DFT results

CuNi3Al4 [No. 229] / r²SCAN / near-Fermi-level density of states (DOS, window half-width ≈ 0.4 eV) 0.322 states/eV per atom